Simulation summary

Formula & Space group & System & Functional & Remark & Highest zone-center phonon frequency [cm-1] \\
\hline
Ni2PCl & P-4m2 & +2% biaxial strain in the (001) plane & WC & without LO-TO splitting & 499 \\
GaAlSbBi & P3m1 & -1.5% biaxial strain in the (0001) plane & PET-OMat-S (machine-learned potential) & without LO-TO splitting & 299 \\